Simulation summary

When CH3CHCH2 adsorbed on Si/Ti-terminated Ti5Si3(0001) is calculated with rev-vdW-DF2 (remark: the program warned about an electronic state), the smallest bond length between C of the adsorbate and Ti of the surface is 2.16 Å, the smallest bond length between H of the adsorbate and Ti of the surface is 2.06 Å, the longest C–H bond in the adsorbed species is 1.14 Å and the d_max(C-C) within the adsorbate is 1.51 Å.